Calculated properties

Within PBE, CoTa (P-6m2) is found to have a net magnetic moment of 0.39 μB per atom.
Within LDA, SnPdNi2 (Fm-3m) (with the lattice vectors of Ni2CuSn) is found to have a net magnetic moment of 0.00 μB per atom.
Within PBE+U, Cr2FeO5 (Amm2) is found to have a net magnetic moment of 0.62 μB per atom.
Within PBE, AlCuGd (P6_3mc) (with the lattice vectors of GdCuSn) is found to have a net magnetic moment of 2.45 μB per atom. Measurements on unstrained AlCuGd (Fe2P type, P-62m) find a saturation moment per atom of 2.33 μB (printed per rare-earth atom).